Simulation summary

formula & case & method & remark & result \\
\hline
Si$_{28}$B$_6$P$_4$O$_{75}$ model of BPSG with three B and two P for every 14 Si & reaction P=O + NH3 → P(NH2)-OH of one molecule with one P=O bond, at one 1.45 Å bond picked for a low transition state, with the attacked P bonded to O at 1.45, O at 1.56, O at 1.57 and O at 1.58 Å, and the double bond's O to P at 1.45 Å, the 2nd of 2 such, at the transition state & r2SCAN+rVV10 & the glass is a bond-switching model & imaginary wavenumber ν̃‡ with the spectator glass atoms fixed 1300 cm^-1; distance from the attacked P to the double bond's O 1.55 Å; P···N separation of the attacked centre and the guest molecule's N 1.90 Å; distance between the attacking molecule's nitrogen and the transferring hydrogen 1.31 Å; distance from the double bond's O to the transferred H 1.22 Å \\
amorphous SiCN:H with a hydrogen content of 39 at.% (simulation cell Si$_{36}$N$_{22}$C$_{28}$H$_{54}$) & reaction Si-N + H2S → Si-SH + H-N of one molecule with one Si-N bond, at one 1.77 Å bond picked for a low transition state, with the attacked Si bonded to 2 N and 2 C, and the leaving N to 1 H and 2 Si at angles of 116° and 118° to the bond, at the transition state & r2SCAN+rVV10 & the glass is a bond-switching model; the highest of 2 saddles; the attacked bond doesn't fully break; a higher saddle may lie on the way & imaginary wavenumber ν̃‡ with the spectator glass atoms fixed 6 cm^-1; distance of the departing nitrogen atom from the attacked silicon atom 1.91 Å; Si···S separation of the attacked centre and the guest molecule's S 3.14 Å; distance between the attacking molecule's sulfur and the transferring hydrogen 2.32 Å; N(leaving)–H(transferred) distance 1.05 Å \\